Computed values

We ran hybrid DFT (HSE06) on Pt substituting for Fe in Nb2FeB2 (P4/mbm) (1 in 6) and found that its average DOS within approximately ±0.4 eV of the Fermi level is 0.283 states/eV per atom, its spin polarisation in the vicinity of the Fermi level is -0.85 %, its total spin moment m$_{s}$ of the cell is 11.61 Bohr magnetons and its highest spin moment of any atom is 2.903 Bohr magnetons.
When a Nb atom occupying a Ti lattice site in 1T-titanium diselenide (P$\bar{3}$m1) (1 in every 9 substituted) is calculated with rVV10, the average DOS within approximately ±0.4 eV of the Fermi level is 0.427 states/eV per atom.
We ran AM05 on intermetallic Ga$_{2}$Mg$_{3}$Bi$_{3}$ (Fmmm) (remark: doubtful) and found that its average DOS within approximately ±0.4 eV of the Fermi level is 0.373 states/eV per atom.
We ran SCAN on the yttrium bismuth antimonide Y$_{5}$Bi$_{4}$Sb (Immm) and found that its average DOS within approximately ±0.4 eV of the Fermi level is 0.150 states/eV per atom.